At the CCSD(T)//PBE0-D3(BJ) level, the gas-phase reaction B(OtBu)3 + H2S → B(OtBu)2(SH) + tBuOH (remark: not checked against measurements) shows a ΔrH(298 K) of 69.7 kJ mol⁻¹.
According to r2SCAN-D4//ωB97X-D3(BJ), the gas-phase insertion SiBr4 + SiCl2 → SiBr3SiBrCl2 has a reaction enthalpy ΔH_r (298 K) of -167.7 kJ mol⁻¹.
At the r2SCAN-D4//ωB97X-D3(BJ) level, the gas-phase reaction Al(CH3CH(CH3)O)(CH3)2 + cyclo[NHSiH2NHSiH2] → Al(NHSiH2NHSiH2OCH(CH3)2)(CH3)2 (second reactant: a molecular model of a silazane ring of two Si; surface modeled: silicon nitride) (remark: not checked against measurements; the new group bends back onto the metal, which a surface may not allow; a structure keeps a stray imaginary mode; the bond is only partly broken in the product) shows a reaction enthalpy ΔH_r (298 K) of -173.2 kJ mol⁻¹.
At the r2SCAN-D4//PBE0-D3(BJ) level, the gas-phase reaction BF3 + NH3 → BF2(NH2) + HF (remark: not checked against measurements) shows a ΔrH(298 K) of 24.8 kJ mol⁻¹.
According to r2SCAN-D4//ωB97X-D3(BJ), the gas-phase abstraction ZrCl4 + SiH3 → ZrCl3 + SiH3Cl (remark: the same calculation in ωB97M-V missed its lab check on transition metals' reaction enthalpies) has a reaction enthalpy ΔH_r (298 K) of 38.1 kJ mol⁻¹.
According to PBE0-D3(BJ)//ωB97X-D3(BJ), the gas-phase ligand-exchange reaction WF6 + Si2H6 → WHF5 + SiH3SiH2F (remark: not checked against measurements) has a reaction enthalpy ΔH_r (298 K) of 59.0 kJ mol⁻¹.
At the r2SCAN+rVV10//PBE0-D3(BJ) level, the gas-phase reaction RuCl4 → RuCl3 + Cl (remark: not checked against measurements; a ground state's spin is unsure) shows a heat of reaction, ΔH, at 298 K of 256.5 kJ mol⁻¹.
According to PBE0-D3(BJ), the gas-phase reaction WO2Cl2 → WOCl2 + O (remark: not checked against measurements; a ground state's spin is unsure) has a heat of reaction, ΔH, at 298 K of 659.9 kJ mol⁻¹ and a ΔS_reaction (T = 298 K, P = 1 bar) of 160 J/(mol K).
At the optB88-vdW//PBE0-D3(BJ) level, the gas-phase reaction HCOOH → HCO + OH (remark: not checked against measurements) shows a heat of reaction, ΔH, at 298 K of 454.0 kJ mol⁻¹.
According to PBE0-D3(BJ), the gas-phase reaction SiF(CH3)3 → C2H6 + SiFCH3 (remark: not checked against measurements) has a heat of reaction, ΔH, at 298 K of 260.3 kJ mol⁻¹ and a ΔS_reaction (T = 298 K, P = 1 bar) of 160 J/(mol K).
According to CCSD(T)//PBE0-D3(BJ), the gas-phase reaction Al(C2H5)2(MeCp) → Al(MeCp) + CH3CH2CH2CH3 (remark: not checked against measurements) has a heat of reaction, ΔH, at 298 K of 14.4 kJ mol⁻¹.
At the ωB97M(2)//PBE0-D3(BJ) level, the gas-phase reaction Ti(iPr)(NMe2)3 → TiH(NMe2)3 + propene (remark: not checked against measurements) shows a ΔrH(298 K) of 102.1 kJ mol⁻¹.
At the r2SCAN-D4//PBE0-D3(BJ) level, the gas-phase reaction SnCl3(NEtMe) → SnHCl3 + MeN=CHMe (remark: not checked against measurements) shows a ΔrH(298 K) of 82.7 kJ mol⁻¹.
At the PBE0-D3(BJ) level, the gas-phase reaction Ir(acac)3 → Ir(acac)2(CH3) + CH3C(O)CHCO (acac: acetylacetonate) (remark: not checked against measurements) shows a heat of reaction, ΔH, at 298 K of 223.5 kJ mol⁻¹ and a ΔS_reaction (T = 298 K, P = 1 bar) of 236 J/(mol K).
At the r2SCAN-D4//PBE0-D3(BJ) level, the gas-phase reaction Pt(CH3)2(cod) → Pt(cod) + C2H6 (cod: 1,5-cyclooctadiene) (remark: not checked against measurements) shows a heat of reaction, ΔH, at 298 K of 198.9 kJ mol⁻¹.
According to ωB97M-V//ωB97X-D3(BJ), the formation of Al(N(CH3)2)2(SiH3) and HN(CH3)2 from Al(N(CH3)2)3 and SiH4 in the gas phase (remark: not checked against measurements) has a reaction enthalpy ΔH_r (298 K) of 80.4 kJ mol⁻¹, a Gibbs free energy change for the reaction at 100 °C and 1 bar of 59.6 kJ mol⁻¹, a Gibbs free energy change for the reaction at 200 °C and 1 bar of 54.2 kJ mol⁻¹, a Gibbs free energy change for the reaction at 300 °C and 1 bar of 48.9 kJ mol⁻¹ and a Gibbs free energy change for the reaction at 400 °C and 1 bar of 43.5 kJ mol⁻¹.
According to CCSD(T)//ωB97X-D3(BJ), the gas-phase reaction H2O + cyclo[CH2SiH2CH2SiH2] → CH3SiH2CH2SiH2OH (second reactant: a molecular model of a carbosilane ring of two Si; surface modeled: a low-k organosilicate) (remark: not checked against measurements) has a reaction enthalpy ΔH_r (298 K) of -173.4 kJ mol⁻¹.
According to CCSD(T)//PBE0-D3(BJ), the gas-phase reaction Al(OEt)3 + H2S → Al(OEt)2(SH) + EtOH (remark: not checked against measurements) has a ΔrH(298 K) of 24.8 kJ mol⁻¹.
At the r2SCAN-D4//ωB97X-D3(BJ) level, the gas-phase reaction CH3CH2OH + cyclo[OSiH2OSiH2OSiH2] → CH3CH2OSiH2OSiH2OSiH2OH (second reactant: a molecular model of a siloxane ring of three Si; surface modeled: silica) (remark: not checked against measurements) shows a reaction enthalpy ΔH_r (298 K) of -34.3 kJ mol⁻¹.
According to PBE0-D3(BJ)//ωB97X-D3(BJ), the gas-phase ligand-exchange reaction GeH4 + SiH3N(CH3)2 → GeH3N(CH3)2 + SiH4 (remark: not checked against measurements) has a reaction enthalpy ΔH_r (298 K) of 45.7 kJ mol⁻¹.
According to PBE0-D3(BJ), the gas-phase reaction SiCl3OC(CH3)(CHC(CH3)(O)) → SiCl3OC(CH3)(CHC(CH2)(O)) + H (remark: not checked against measurements) has a heat of reaction, ΔH, at 298 K of 369.9 kJ mol⁻¹ and a ΔS_reaction (T = 298 K, P = 1 bar) of 110 J/(mol K).
At the PW6B95-D3(BJ)//ωB97X-D3(BJ) level, the gas-phase reaction HfCpCl3 + cyclo[NHSiH2NHSiH2] → Hf(cyclo[NSiH2NHSiH2])Cl3 + CpH (second reactant: a molecular model of a silazane ring of two Si; surface modeled: silicon nitride) (remark: not checked against measurements; a structure keeps a stray imaginary mode) shows a reaction enthalpy ΔH_r (298 K) of 70.9 kJ mol⁻¹.
At the optB88-vdW//PBE0-D3(BJ) level, the gas-phase reaction SiCl3F → SiCl2F + Cl shows a heat of reaction, ΔH, at 298 K of 442.4 kJ mol⁻¹.
At the r2SCAN-D4//PBE0-D3(BJ) level, the gas-phase reaction AlHMe2 + NH3 → AlMe2(NH2) + H2 (remark: not checked against measurements) shows a ΔrH(298 K) of -93.4 kJ mol⁻¹.
According to rev-vdW-DF2//PBE0-D3(BJ), the gas-phase reaction Al(CH3CH(CH2)CH3)2I → Al(CH3CH(CH2)CH3)I + CH3CH(CH2)CH3 (remark: not checked against measurements) has a heat of reaction, ΔH, at 298 K of 300.0 kJ mol⁻¹.
According to ωB97M-V//ωB97X-D3(BJ), the gas-phase ligand-exchange reaction Rh(CH2CHCH2)3 + SiH(CH3)3 → RhH(CH2CHCH2)2 + Si(CH2CHCH2)(CH3)3 (remark: not checked against measurements) has a reaction enthalpy ΔH_r (298 K) of 14.6 kJ mol⁻¹, a Gibbs free energy change for the reaction at 100 °C and 1 bar of 0.7 kJ mol⁻¹, a Gibbs free energy change for the reaction at 200 °C and 1 bar of -2.4 kJ mol⁻¹, a Gibbs free energy change for the reaction at 300 °C and 1 bar of -5.4 kJ mol⁻¹ and a Gibbs free energy change for the reaction at 400 °C and 1 bar of -8.2 kJ mol⁻¹.
At the ωB97M-V//PBE0-D3(BJ) level, the gas-phase reaction CH3CHCCCH2 → CH3CCCCH + H2 (remark: not checked against measurements) shows a heat of reaction, ΔH, at 298 K of 135.1 kJ mol⁻¹.
At the ωB97M-V//PBE0-D3(BJ) level, the gas-phase reaction AlH2(OMe) → AlH3 + HCHO (remark: not checked against measurements) shows a ΔrH(298 K) of 223.3 kJ mol⁻¹, a reaction Gibbs free energy at 298 K and 1 bar of 184 kJ mol⁻¹, a reaction Gibbs free energy at 500 K and 1 bar of 157 kJ mol⁻¹ and a reaction Gibbs free energy at 700 K and 1 bar of 131 kJ mol⁻¹.
At the ωB97M-V//PBE0-D3(BJ) level, the gas-phase reaction ZnH(SH) → Zn + H2S (remark: not checked against measurements) shows a ΔrH(298 K) of 73.7 kJ mol⁻¹, a reaction Gibbs free energy at 298 K and 1 bar of 44 kJ mol⁻¹, a reaction Gibbs free energy at 500 K and 1 bar of 25 kJ mol⁻¹ and a reaction Gibbs free energy at 700 K and 1 bar of 5 kJ mol⁻¹.
According to ωB97M(2)//PBE0-D3(BJ), the gas-phase reaction Al(C2H5)2(CH3) → Al(C2H5)(CH2)(CH3) + CH3 (remark: not checked against measurements) has a heat of reaction, ΔH, at 298 K of 346.5 kJ mol⁻¹.
At the PW6B95-D3(BJ)//ωB97X-D3(BJ) level, the gas-phase abstraction pathway from SiCl4 + CH3 to SiCl3 + CH3Cl shows a reaction enthalpy ΔH_r (298 K) of 95.3 kJ mol⁻¹.
At the ωB97M-V//PBE0-D3(BJ) level, the gas-phase reaction Zr(OEt)4 + H2S → Zr(OEt)3(SH) + EtOH (remark: not checked against measurements) shows a ΔrH(298 K) of 37.8 kJ mol⁻¹, a reaction Gibbs free energy at 298 K and 1 bar of 28 kJ mol⁻¹, a reaction Gibbs free energy at 500 K and 1 bar of 19 kJ mol⁻¹ and a reaction Gibbs free energy at 700 K and 1 bar of 10 kJ mol⁻¹.